First-principles data

We ran PBE0 with 50% exact exchange on perovskite KMgF3 [Pm-3m] (share: 50) and found that its PBE0 gap (50% EXX) is 13.45 eV.